Simulation summary

Formula & Symmetry & Functional & Result \\
\hline
Cu8O7 & No. 119 & r2SCAN & u_rms,∥c(Cu, 298 K) 0.089 Å; 298 K rms displacement ⟨u_⊥c²⟩^(1/2) of copper atoms 0.103 Å; u_rms,∥c(O, 298 K) 0.086 Å; 298 K rms displacement ⟨u_⊥c²⟩^(1/2) of oxygen atoms 0.109 Å \\
Sr3La(CN2)2F5 & Cm & r2SCAN & r.m.s. amplitude of vibration of fluorine parallel to the a axis at 298 K 0.103 Å; F rms displacement from equilibrium along b, ⟨u_b²⟩^(1/2), at 298 K 0.104 Å; u_rms,∥c(F, 298 K) 0.103 Å \\
Ag2ZnSnTe3S & Cm & r2SCAN+rVV10 & r.m.s. amplitude of vibration of silver parallel to the a axis at 298 K 0.203 Å; Ag rms displacement from equilibrium along b, ⟨u_b²⟩^(1/2), at 298 K 0.190 Å; u_rms,∥c(Ag, 298 K) 0.186 Å; r.m.s. amplitude of vibration of zinc parallel to the a axis at 298 K 0.138 Å; Zn rms displacement from equilibrium along b, ⟨u_b²⟩^(1/2), at 298 K 0.141 Å; u_rms,∥c(Zn, 298 K) 0.146 Å \\
BaLaZnNbO6 & No. 1 & r2SCAN & r.m.s. amplitude of vibration of zinc parallel to the a axis at 298 K 0.078 Å; Zn rms displacement from equilibrium along b, ⟨u_b²⟩^(1/2), at 298 K 0.080 Å; u_rms,∥c(Zn, 298 K) 0.080 Å; r.m.s. amplitude of vibration of niobium parallel to the a axis at 298 K 0.062 Å; Nb rms displacement from equilibrium along b, ⟨u_b²⟩^(1/2), at 298 K 0.063 Å; u_rms,∥c(Nb, 298 K) 0.063 Å \\